formula, system, method, isotropic ¹³C hyperfine coupling a [MHz], axial ¹³C hyperfine coupling b (A∥ = a + 2b) [MHz], net spin on the atom (in its Voronoi cell) [electrons]
4H-silicon carbide, "vacancy on the Si sublattice neighboring a P-on-Si substitution (V_Si–P_Si), 4H polytype, charge -2, spin 1/2, on the hexagonal site of Si and the quasi-cubic site of Si, about C1 symmetry, nucleus: C with 3 Si at 1.83 Å, with the most spin", PBEsol on HSE06 geometries, 74.2, 43.4, 0.497